crystal; space group; theory; electron band mass [m_e]
monoclinic In₃Al₃As₄P₂; Cm; DFT (PBEsol); 0.09
monoclinic XeC₂O₄F₂; C2/m; SCAN+rVV10; 2.38